Within r2SCAN+rVV10, the band of the Ge-H stretch of GeH bonded to three Si (one mode per cell) at the reacting site after the step Si-H* + MoO2Cl2 → Si-MoO2Cl* + HCl on H-passivated Si₀.₅Ge₀.₅(100)-2×1 surface with one H atom per dimer atom (1.2 nm² cell) (remark: not checked against measurements; one random arrangement of the alloy; the product may have lower forms) is found to have an IR intensity per cell with the field normal to the surface of 9.3 km/mol. Within harmonic transition-state theory on optB88-vdW//rev-vdW-DF2, the reaction Cu(P(CH3)3)(acac)* → Cu(CH3C(O)CHC(CH2)O)(P(CH3)3)* + H* on Al/Cu-terminated η2-CuAl(001) (axes b < c < a) (acac: acetylacetonate) (remark: the same calculation in rev-vdW-DF2 missed its lab check on barriers; a bond is so stretched that an adsorbate may be little more than its pieces) is found to have a log10(k_rev/s⁻¹) at 300 °C, per site at unit coverages of 1.4. Within RPBE//rev-vdW-DF2, the reaction ZrBr* + H* → Zr* + HBr* on Al-terminated D023-ZrAl3(110) (remark: this method puts whole depositions too far uphill) is found to have a surface reaction energy ΔE, each adsorbate in its own cell of 2.61 eV. Cleavage through a sheet of interstitial O in the (0001) plane of Co (P6₃/mmc) (4.78 O per nm² or 1 per 4 primitive cells of the plane, neutral cell, cut between atomic planes 1.98 Å apart) was studied in r2SCAN on rescaled PBEsol geometries (remark: not checked against measurements), where its change in relaxed cleavage energy per oxygen atom (energy of segregation from the crystal to the cleaved surface, negative means embrittlement) equals -2.64 eV, its change in relaxed work of separation ΔW_sep/W_sep,0 relative to the pure crystal equals -45.6 % and its relaxed work of separation W_sep (both surfaces combined) equals 2.38 J/m². The reaction O-SiH2(NHtBu)* + N2O → O-SiH(NHtBu)(OH)* + N2 (oxidant's insertion; following O-H* + SiH2(NHtBu)2 → O-SiH2(NHtBu)* + tBuNH2; the grafted Si is bonded to one O of the surface) on OH-terminated α-cristobalite SiO₂(101) with 4.9 OH nm⁻² as single silanols (1.63 nm² cell) was studied in transition-state theory on r2SCAN+rVV10 (remark: not checked against measurements; a lower path may exist), where its log10 surface reaction rate constant (s⁻¹, from the adsorbed state, 300 °C) equals -4.4 and its log10 surface reaction rate constant (s⁻¹, from the adsorbed state, 400 °C) equals -1.8. a tetragonal P4mm PbZr₀.₅Ti₀.₅O₃(001) slab between two Ni-terminated NiAl(001) contacts held at the same potential (16 cation planes thick, ending in (Zr,Ti)O2 below and PbO above, ordered alloy, CsCl-type NiAl strained to fit the film, abrupt single-domain model, polarized toward the top interface) was studied in HSE06 band edges on the r2SCAN+rVV10 line-up (remark: this method missed its lab check), where its electron Schottky barrier height with polarization pointing away from the interface equals 1.66 eV, its electron Schottky barrier height with polarization pointing toward the interface equals 0.99 eV, its hole injection barrier at the electrode from which the polarization points away equals 1.88 eV and its hole barrier Φ_h at the interface with positive bound polarization charge equals 2.55 eV. Within GGA-PBEsol, migration of B atoms along the symmetric Σ7 [1̄11] tilt grain boundary on the (321) plane in fcc Rh (remark: the same calculation in r2SCAN missed its lab check) is found to have a Q along [1̄11] (formation + migration) of 1.31 eV, a Q along [14̄5] (formation + migration) of 1.96 eV, an activation energy in the easiest direction minus the bulk value of -1.00 eV and a difference between grain-boundary and bulk activation energies plus segregation energy (lowest-barrier direction) of -2.29 eV. Within transition-state theory on rev-vdW-DF2 with r2SCAN+rVV10's prefactor, a single Ge adatom on bare wurtzite ZnO(10-10) (remark: the same calculation in r2SCAN+rVV10 missed its lab check on barriers; the adatom is metastable, as it's lower once it enters or rearranges the surface; the prefactor is assumed, and may be tenfold off) is found to have a site-to-site jump frequency per path along the easiest direction at 25 °C of 3.8e+09 s⁻¹, a site-to-site jump frequency per path along the easiest direction at 100 °C of 1.3e+10 s⁻¹ and a site-to-site jump frequency per path along the easiest direction at 250 °C of 5.5e+10 s⁻¹. A Zn atom (bonded to 4 O; 2.35 Å from the defect) at interstitial H (charge +1; as a hydroxyl; nearest metals Zn at 2.3 Å, Zn at 2.4 Å, Zn at 2.5 Å, Zn at 2.6 Å and Zn at 3.1 Å) in a-InZnO (In:Zn = 1:5) was studied in HSE06 on r2SCAN geometries (remark: such values missed their lab check; a learned potential made the glass), where its ⁶⁷Zn quadrupole coupling constant (C_Q) equals 20.7 MHz. Within transition-state theory with Eckart tunneling on r2SCAN-D4//ωB97X-D3(BJ), MoI₄ + H₂O₂ → Mo(OOH)I₃ + HI (gas-phase protonolysis) (remark: the same calculation in ωB97M-V missed its lab check on rates) is found to have a log10 of the high-pressure-limit rate constant (cm³ molecule⁻¹ s⁻¹) at 100 °C of -16.8, a log10 of the high-pressure-limit rate constant (cm³ molecule⁻¹ s⁻¹) at 200 °C of -16.2, a log10 of the high-pressure-limit rate constant (cm³ molecule⁻¹ s⁻¹) at 300 °C of -15.8 and a log10 of the high-pressure-limit rate constant (cm³ molecule⁻¹ s⁻¹) at 400 °C of -15.4. Within r²SCAN, a Zn atom (bonded to 4 O; 3.85 Å from the defect) at an O vacancy holding two H (charge +2; as one H on metal and a hydroxyl; the missing O was bonded to 2 In, 1 Ga and 1 Zn; nearest metals Zn at 2.0 Å, In at 2.2 Å, In at 2.3 Å, Ga at 2.5 Å and In at 3.4 Å) in a-InGaZnO (In:Ga:Zn = 1:2:1) (remark: such values missed their lab check; a learned potential made the glass) is found to have a ⁶⁷Zn quadrupole coupling constant (C_Q) of 14.7 MHz and an EFG asymmetry parameter η of 0.85. An In atom (bonded to 6 O; 3.84 Å from the defect) at an O vacancy with one H 3.8 Å away (charge -1; as H on metal; the missing O was bonded to 1 Ga and 2 Zn; the metals nearest to the vacant site are In at 1.6 Å, In at 1.8 Å, Zn at 1.9 Å, Zn at 3.5 Å and In at 3.6 Å) in a-InGaZnO (In:Ga:Zn = 5:1:3) was studied in r²SCAN (remark: not checked against measurements; a learned potential made the glass; it may ionize in a larger cell; metals trap two of the electrons, and in HSE06 such forms are almost never as stable as charge +1; without the cell's charged background, about 0.2 eV higher per unit of positive charge; with the core hole its sign may differ), where its ΔE_B(In 1s, initial state) with respect to the pristine-film In average equals -0.04 eV and its In 1s binding energy shift without final-state effects, relative to the same atom in the absence of the defect equals 0.04 eV. interstitial H near the Si₃N₄/Si(001) interface (0.4 Å into the amorphous Si3N4 from interface 1, bonded to 1 N at charge +1, bonded to 1 Si at charge -1) was studied in TASK (remark: one site in one model; shallow levels aren't counted; its depth differs with its charge), where its energetically favored charge state with E_F at the VBM of silicon equals 1 e and its q(E_F = E_C), Si equals -1 e. polar orthorhombic ZrO₂ (Pca2₁) with C on 1.56% of anion sites, charge-compensated by vacancies on 1.56% of O sites (stress-free, Zr32CO62 cell, uniform polarization reversal with oxygen crossing the cation planes, through Pbcm) was studied in r²SCAN (remark: not checked against measurements), where its energy barrier for polarization reversal equals 167.2 meV per formula unit, its energy difference between the reversed and initial states at fixed dopant positions equals 0.1 meV per formula unit and its half the switched polarization along c equals 75.0 μC/cm2. An O atom (bonded to 2 Ga and 1 Zn at 1.85 to 2.00 Å) in a-InGaZnO (In:Ga:Zn = 1:1:2) (defect-free, quenched sample 8) was studied in HSE06 on r2SCAN geometries (remark: such values missed their lab check; a learned potential made the glass), where its ¹⁷O NMR quadrupolar coupling parameter C_Q equals 4.76 MHz. Within r2SCAN+rVV10//rev-vdW-DF2, the reaction Ru(acac)2(CO)2* → Ru(acac)(CO)2* + acac* on Al-terminated RuAl(100) precovered with 2.5 CH3 per nm² (1.61 nm² cell, acac: acetylacetonate) (remark: the same calculation in rev-vdW-DF2 missed its lab check on clean surfaces' barriers; any barrier to entering the layer is left out) is found to have a transition-state energy referenced to the vapour-phase reactant of -3.47 eV.